Simulation summary

[HSE06+D3(BJ)] LiSbSe2, sheet, +1% biaxial strain in its plane (remark: doubtful: the step to a band edge, which was taken from another method's bands, may not hold here): CBM depth below vacuum = 4.62 eV
[revPBE] GeSb₂Se₄, 2D sheet (remark: doubtful): CBM depth below vacuum = 5.58 eV